pristine (100) surface of TiN, bis(acetylacetonato)dioxomolybdenum adsorbed on a full inhibitor layer of butanethiol (bound by BuSH → C4H9S* + ½ H2; 5.6 per nm²), 1.78 nm² periodic slab, gas held at 10 Pa; transition-state theory on r2SCAN+rVV10 (remark: not checked against measurements; its electronic state is in doubt; the reference layer relaxed to a lower form; with estimated vibrations); log10(equilibrium coverage) of the molecularly adsorbed species at 250 °C, as a fraction of sites and with reactions neglected: -9.6
bare Ru(10-10) slab, HfCl4 adsorbed on a full inhibitor layer of aniline (bound by aniline → C6H6N* + ½ H2; 3.3 per nm²), less one molecule per cell,, 0.92 nm² periodic slab, gas held at 10 Pa; transition-state theory on rev-vdW-DF2//r2SCAN+rVV10 (remark: not checked against measurements; its electronic state is in doubt; r2SCAN+rVV10's magnetism here may be an artefact; with estimated vibrations); log10(equilibrium coverage) of the molecularly adsorbed species at 250 °C, as a fraction of sites and with reactions neglected: -0.7
bare W(110) slab, tetrakis(dimethylamido)hafnium adsorbed on a full inhibitor layer of octylphosphonic acid (bound by OctPO3H2 → PC8H18O3* + ½ H2; 5.4 per nm²), less one molecule per cell,, 1.48 nm² periodic slab, gas held at 10 Pa; transition-state theory on r2SCAN+rVV10 (remark: not checked against measurements; the reference layer relaxed to a lower form; with estimated vibrations); log10(equilibrium coverage) of the molecularly adsorbed species at 250 °C, as a fraction of sites and with reactions neglected: -10.7
bare Cu(111), Co(CO)3(NO) adsorbed on a full inhibitor layer of aniline (bound by aniline → C6H6N* + ½ H2; 5.4 per nm²), less one molecule per cell,, 1.48 nm² cell, gas at 10 Pa; transition-state theory on optB88-vdW//r2SCAN+rVV10 (remark: not checked against measurements; with estimated vibrations); log10(equilibrium coverage) of the molecularly adsorbed species at 250 °C, as a fraction of sites and with reactions neglected: -9.8